Simulation summary

DFT-LDA run on monoclinic ordered Zr₀.₅Ti₀.₅Te₂ (#10), Sc substitutional on Ti, on 1 of 4 sublattice sites finished: substitution energy = -0.97 eV